clean ruthenium (0001) surface, reaction [C2H3O2]* + Ru(EtCp)(dmpd) → dmpd* + [C2H3O2]Ru(EtCp)* (Ru(EtCp)(dmpd) = (2,4-dimethylpentadienyl)(ethylcyclopentadienyl)ruthenium) at a full inhibitor layer of acetic acid (bound by AcOH → C2H3O2* + ½ H2; 7.6 per nm²), less one molecule per cell,, 1.57 nm² supercell, gas pressure 10 Pa by transition-state theory on rev-vdW-DF2//r2SCAN+rVV10 (remark: not checked against measurements; from a constrained structure, not a true saddle; the final products' energy is unknown; with estimated vibrations) -> lg(r_net / s⁻¹) per site, competing pathways excluded, T = 150 °C -54.6, lg(r_net / s⁻¹) per site, competing pathways excluded, T = 250 °C -44.3, lg(r_net / s⁻¹) per site, competing pathways excluded, T = 350 °C -37.4
a-Ta2O5 with an OH site density of 4.7 sites/nm², reaction O-H* + MoO2(acac)2 → O-MoO(OH)(acac)2* (MoO2(acac)2 = bis(acetylacetonato)dioxomolybdenum), 1.27 nm² supercell, gas pressure 10 Pa by transition-state theory on r2SCAN+rVV10 (remark: this method missed its lab check on sticking probabilities; one patch of a glass that a learned potential made; the product can fall back, so it assumes a further step that takes 1 s; the slab has a lower form; with estimated vibrations) -> lg(r_net / s⁻¹) per site, competing pathways excluded, T = 150 °C -10.8, lg(r_net / s⁻¹) per site, competing pathways excluded, T = 250 °C -8.9, lg(r_net / s⁻¹) per site, competing pathways excluded, T = 350 °C -10.0, lg(r_net / s⁻¹) per site, competing pathways excluded, T = 450 °C -11.1
a-SiO2 with an OH site density of 4.1 sites/nm², reaction [C5H9O2]* + MoO2Cl2 → Cl* + [C5H9O2]MoO2Cl at a full inhibitor layer of pivalic acid (bound by tBuCOOH + OH* → C5H9O2* + H2O; 2.8 per nm²), 1.45 nm² supercell, gas pressure 10 Pa by transition-state theory on rev-vdW-DF2//r2SCAN+rVV10 (remark: not checked against measurements; one patch of a glass that a learned potential made; the slab has a lower form; with estimated vibrations) -> lg(r_net / s⁻¹) per site, competing pathways excluded, T = 250 °C -12.7, lg(r_net / s⁻¹) per site, competing pathways excluded, T = 400 °C -10.0, lg(r_net / s⁻¹) per site, competing pathways excluded, T = 550 °C -8.3
clean platinum (111) surface, reaction MoO2Cl2 → MoO2Cl* + Cl* at a full inhibitor layer of 3-hexyne (bound by hexyne → C6H9* + ½ H2; 3.0 per nm²), less one molecule per cell,, 1.67 nm² supercell, gas pressure 10 Pa by transition-state theory on r2SCAN+rVV10 (remark: not checked against measurements; from a constrained structure, not a true saddle; the product can fall back, so it assumes a further step that takes 1 s; with estimated vibrations) -> lg(r_net / s⁻¹) per site, competing pathways excluded, T = 250 °C 0.4, lg(r_net / s⁻¹) per site, competing pathways excluded, T = 400 °C -1.8, lg(r_net / s⁻¹) per site, competing pathways excluded, T = 550 °C -3.8
a-Al2O3 with an OH site density of 7.2 sites/nm², reaction OH* + tBuCOOH → O2CtBu* + H2O (tBuCOOH = pivalic acid), 1.11 nm² supercell, gas pressure 10 Pa by transition-state theory on HSE06-D3(BJ)//r2SCAN+rVV10 (remark: r2SCAN+rVV10 missed its lab check on sticking probabilities; includes a surface proton's move; one patch of a glass that a learned potential made; other bonds change too; the slab has a lower form; with estimated vibrations) -> lg(r_net / s⁻¹) per site, competing pathways excluded, T = 150 °C 1.7, lg(r_net / s⁻¹) per site, competing pathways excluded, T = 250 °C 4.1, lg(r_net / s⁻¹) per site, competing pathways excluded, T = 350 °C 4.0, lg(r_net / s⁻¹) per site, competing pathways excluded, T = 450 °C 3.8
Cu2O(100) with 5.6×10¹⁴ cm⁻² bridging OH (copper native oxide model), reaction O-H* + Hf(NMe2)4 → O-Hf(NMe2)3* + HNMe2 (Hf(NMe2)4 = tetrakis(dimethylamido)hafnium) at a full inhibitor layer of 3-hexyne (bound by hexyne + H* → C6H11*; 2.8 per nm²), less one molecule per cell,, 1.43 nm² supercell, gas pressure 10 Pa by transition-state theory on optB88-vdW//r2SCAN+rVV10 (remark: not checked against measurements; with estimated vibrations) -> lg(r_net / s⁻¹) per site, competing pathways excluded, T = 150 °C -2.0, lg(r_net / s⁻¹) per site, competing pathways excluded, T = 250 °C -2.9, lg(r_net / s⁻¹) per site, competing pathways excluded, T = 350 °C -3.5
bare W(110), reaction Mo(CO)6 → Mo(CO)5* + CO* at a full inhibitor layer of trichloro(propyl)silane (bound by Si(nPr)Cl3 → SiC3H7* + 3 Cl*; 1.3 per nm²), 1.48 nm² cell, gas at 10 Pa by transition-state theory on rev-vdW-DF2//r2SCAN+rVV10 (remark: not checked against measurements; an unconfirmed saddle; the inhibitors move aside, over an unknown barrier; the product can fall back, so it assumes a further step that takes 1 s; with estimated vibrations) -> lg(r_net / s⁻¹) per site, competing pathways excluded, T = 150 °C 1.8, lg(r_net / s⁻¹) per site, competing pathways excluded, T = 250 °C 1.5, lg(r_net / s⁻¹) per site, competing pathways excluded, T = 350 °C 1.2
non-crystalline Si3N4 with 4.3 surface NH2 and 4.3 surface NH per square nanometer, reaction N-H* + HfCp(NMe2)3 → N-Hf(C5H5)(NMe2)2* + HNMe2 (HfCp(NMe2)3 = (cyclopentadienyl)tris(dimethylamido)hafnium) at a full inhibitor layer of pivalic acid (bound by tBuCOOH + NH2* → C5H9O2* + NH3; 3.4 per nm²), less one molecule per cell,, 1.16 nm² supercell, gas pressure 10 Pa by transition-state theory on rev-vdW-DF2//r2SCAN+rVV10 (remark: not checked against measurements; from a constrained structure, not a true saddle; its edge-sharing tetrahedra may be unusually reactive; one patch of a glass that a learned potential made; the final products' energy is unknown; the slab has a lower form; with estimated vibrations) -> lg(r_net / s⁻¹) per site, competing pathways excluded, T = 150 °C -44.4, lg(r_net / s⁻¹) per site, competing pathways excluded, T = 250 °C -36.8, lg(r_net / s⁻¹) per site, competing pathways excluded, T = 350 °C -31.5
clean molybdenum (110) surface, reaction MoOF4 → MoOF3* + F* at a full inhibitor layer of acetylacetone (enol) (bound by Hacac → C5H7O2* + ½ H2; 3.3 per nm²), less one molecule per cell,, 1.54 nm² supercell, gas pressure 10 Pa by transition-state theory on rev-vdW-DF2//r2SCAN+rVV10 (remark: not checked against measurements; an upper limit; its electronic state is in doubt; with estimated vibrations) -> lg(r_net / s⁻¹) per site, competing pathways excluded, T = 250 °C 4.2, lg(r_net / s⁻¹) per site, competing pathways excluded, T = 400 °C 4.2, lg(r_net / s⁻¹) per site, competing pathways excluded, T = 550 °C 2.5
Si(110), with one H on each top Si atom, reaction GeH4 → GeH3* + H* (opening one of the surface's Si-Si bonds), 1.25 nm² cell, gas at 10 Pa by transition-state theory on HSE06-D3(BJ)//r2SCAN+rVV10 (remark: r2SCAN+rVV10 missed its lab check on sticking probabilities; the product can fall back, so it assumes a further step that takes 1 s; with estimated vibrations) -> lg(r_net / s⁻¹) per site, competing pathways excluded, T = 150 °C -25.4, lg(r_net / s⁻¹) per site, competing pathways excluded, T = 250 °C -20.2, lg(r_net / s⁻¹) per site, competing pathways excluded, T = 350 °C -16.9, lg(r_net / s⁻¹) per site, competing pathways excluded, T = 450 °C -16.0
bare TiN(100), reaction [C4H7O]* + MoO2Cl2 → Cl* + [C4H7O]MoO2Cl* at a full inhibitor layer of butanal (bound by butanal → C4H7O* + ½ H2; 5.6 per nm²), 1.78 nm² cell, gas at 10 Pa by transition-state theory on optB88-vdW//r2SCAN+rVV10 (remark: not checked against measurements; from a constrained structure, not a true saddle; its electronic state is in doubt; the product can fall back, so it assumes a further step that takes 1 s; the top may be a constrained point on the way into the layer; with estimated vibrations) -> lg(r_net / s⁻¹) per site, competing pathways excluded, T = 250 °C -5.9, lg(r_net / s⁻¹) per site, competing pathways excluded, T = 400 °C -4.9, lg(r_net / s⁻¹) per site, competing pathways excluded, T = 550 °C -6.2
hydroxylated m-ZrO2(-111) with 4.5 bridging OH/nm², reaction O-H* + MoO2Cl2 → O-MoO2Cl* + HCl at a full inhibitor layer of butanethiol (bound by BuSH + OH* → C4H9S* + H2O; 3.0 per nm²), less one molecule per cell,, 1.33 nm² supercell, gas pressure 10 Pa by transition-state theory on ωB97M-V//r2SCAN+rVV10 (remark: not checked against measurements; from a constrained structure, not a true saddle; the products lie above the transition state; the separated products may be too high; with estimated vibrations) -> lg(r_net / s⁻¹) per site, competing pathways excluded, T = 250 °C -3.9, lg(r_net / s⁻¹) per site, competing pathways excluded, T = 400 °C 0.0, lg(r_net / s⁻¹) per site, competing pathways excluded, T = 550 °C 2.3